DFT results

Compound  Symmetry  System  Method  Result  measured
Cd5P2I4  Pm  (100) surface  r2SCAN+rVV10  surface energy 0.2 J/m2  -
NiPS  Pbcn  temperature: 300, mass of: Ni, mass: 106.4  Boltzmann equation in r2SCAN+rVV10, with Ni's mass set to 106.4  mean lattice thermal conductivity at 300 K by the Boltzmann equation in r2SCAN, with one element's mass changed 17.30 W/(m K); lattice thermal conductivity in its best direction at 300 K by the Boltzmann equation in r2SCAN, with one element's mass changed 27.01 W/(m K); lattice thermal conductivity in its worst direction at 300 K by the Boltzmann equation in r2SCAN, with one element's mass changed 1.35 W/(m K); ratio of the best direction's lattice thermal conductivity to the worst's at 300 K by the Boltzmann equation in r2SCAN, with one element's mass changed 19.97; mean lattice thermal conductivity with one isotope of each element at 300 K by the Boltzmann equation in r2SCAN, with one element's mass changed 17.95 W/(m K); mean width of the phonons, as a share of their frequency, at 300 K by the Boltzmann equation in r2SCAN, with one element's mass changed 0.61 %  -
As$_{4}$GaNa  Pnma  -  r2SCAN+rVV10  density 4.68 g/cm³; energy above competing phases 9 meV/atom; cohesive energy 3.06 eV/atom  -
Co$_{2}$FeMg  Fm$\bar{3}$m  -  DFT (r2SCAN)  largest atomic moment 2.91 μB; magnetisation 1.28 T; size of the spin polarisation at Fermi level 64 %; lead of parallel spins over the best other order 103 meV per magnetic atom  -
NbRbS$_{2}$  P6$_{3}$/mmc  -  r2SCAN+rVV10  bulk modulus 79 GPa  -
chalcopyrite Ga$_{0.5}$Al$_{0.5}$As  -  temperature: 300  DFT (r2SCAN)  lattice thermal conductivity in its best direction at 300 K by the Boltzmann equation in r2SCAN 40.41 W/(m K); mean lattice thermal conductivity with one isotope of each element at 300 K by the Boltzmann equation in r2SCAN 40.93 W/(m K); share of the heat-carrying phonons' scattering that is by four-phonon collisions at 300 K by the Boltzmann equation in r2SCAN 9.0 %; free path beyond which half of the heat is carried at 300 K by the Boltzmann equation in r2SCAN 404.0 nm; lattice thermal conductivity along a at 300 K by the Boltzmann equation in r2SCAN 40.41 W/(m K); lattice thermal conductivity along b at 300 K by the Boltzmann equation in r2SCAN 40.41 W/(m K)  Ga0.5Al0.5As (alloy, F-43m): thermal conductivity = 11 W/(m K) (alloy)
majindeite (Mg$_{2}$Mo$_{3}$O$_{8}$)  -  -  PBE0  calculated least direct gap 3.81 eV; density 5.46 g/cm³  -
Ge$_{3}$Li$_{2}$Sr$_{3}$  Cmcm  -  r2SCAN+rVV10  formation energy -0.6 eV/atom  -
(C$_{2}$H$_{6}$)(CH$_{4}$)(HCl)$_{2}$(PBrF$_{2}$)  P1  -  r2SCAN+rVV10  formation energy -0.6 eV/atom  -
Ba$_{4}$CsNb$_{3}$O$_{18}$SrTa$_{3}$  Pmm2  -  DFT (r2SCAN)  magnetic moment 0.0 μB/atom  -
Bi$_{5}$Te$_{7}$Y$_{6}$  Pmm2  -  r2SCAN+rVV10  shear modulus 33 GPa; Young's modulus 83 GPa  -
La$_{3}$O$_{6}$Y  R$\bar{3}$  -  hybrid DFT (HSE06)  magnetic moment 0.0 μB/atom  -
Mo$_{2}$Ti (21$\bar{3}$0) surface  P$\bar{3}$m1  -  DFT (r2SCAN)  work function 4.2 eV  -
Cs4Cu6O5  P31m  -  r2SCAN+U  formation energy -1.0 eV/atom  -
CuKLa$_{2}$O$_{4}$  P$\bar{3}$m1  -  r2SCAN+U  shear modulus 30 GPa; Young's modulus 80 GPa  -
Bi$_{4}$O$_{11}$PbTa$_{2}$Te  Ima2  -  hybrid DFT (HSE06)  calculated band gap 0.9 eV  -
In$_{2}$LiPb  P4/mmm  spin-orbit: if heavy  Eliashberg theory (on r2SCAN's linear response, with PBEsol's spin-orbit correction)  coherence length without defects in r2SCAN, with any correction for spin-orbit coupling 356 nm; spread of the superconducting gap over the Fermi surface in r2SCAN, with any correction for spin-orbit coupling 24 %; product of λ and the phonons' mean square energy in r2SCAN, with any correction for spin-orbit coupling 70 meV²  -
F$_{3}$Nb$_{2}$O$_{3}$ (0001) surface  R$\bar{3}$m  -  DFT (r2SCAN)  surface energy 0.7 J/m2  -
TiTa2W  F-43m  -  DFT (r2SCAN)  magnetic moment 0.0 μB/atom  -
Be$_{2}$C$_{3}$Hf$_{2}$  R$\bar{3}$m  -  DFT (r2SCAN)  shear modulus 207 GPa; Young's modulus 477 GPa  -
Cu$_{2}$S$_{4}$SbTl  P3$_{1}$21  -  hybrid DFT (HSE06)  volume 23 Å³/atom  -
CGa$_{3}$Ta$_{5}$ (11$\bar{2}$0) surface  P6$_{3}$/mcm  -  DFT (r2SCAN)  work function 4.7 eV  -
KNa3C18F2  P6/mmm  -  DFT (r2SCAN)  volume 11 Å³/atom  -
NiPd$_{3}$Si$_{4}$  P2$_{1}$/m  -  DFT (r2SCAN)  resistivity at 300 K 17 μΩ cm  -
MoO$_{3}$ (molybdenum trioxide)  Ama2  -  r2SCAN+U  magnetic moment 0.0 μB/atom  -
NaNi3O6  C2/m  -  r2SCAN+U  calculated least direct gap 0.94 eV  -
BiF$_{12}$Na$_{2}$O$_{3}$TaTi$_{2}$  Cc  -  HSEsol  volume 14 Å³/atom  -
AsLaO  P2$_{1}$/m  -  DFT (r2SCAN)  volume 22 Å³/atom  -
As$_{2}$Ge$_{3}$Si$_{4}$Zn  I$\bar{4}$m2  temperature: 300  Boltzmann equation in PET-MAD, on a structure that the potential relaxed and DFT didn't  share of the lattice thermal conductivity that is tunnelling between modes at 300 K by the Boltzmann equation in a learned potential 0.44 %; share of the heat-carrying phonons' scattering that is by four-phonon collisions at 300 K by the Boltzmann equation in a learned potential 10.5 %; free path beyond which half of the heat is carried at 300 K by the Boltzmann equation in a learned potential 232.9 nm; lattice thermal conductivity along a at 300 K by the Boltzmann equation in a learned potential 44.66 W/(m K); lattice thermal conductivity along b at 300 K by the Boltzmann equation in a learned potential 44.66 W/(m K); lattice thermal conductivity along c at 300 K by the Boltzmann equation in a learned potential 24.44 W/(m K)  -
Mn$_{4}$N$_{5}$Zn (1 0 0) surface  I4/m  -  DFT (r2SCAN)  work function 4.0 eV  -
OF2  Aea2  -  hybrid DFT (HSE06)  calculated least direct gap 5.48 eV  -
N$_{2}$ScZr  P4/mmm  -  DFT (PBEsol)  volume 11 Å³/atom  -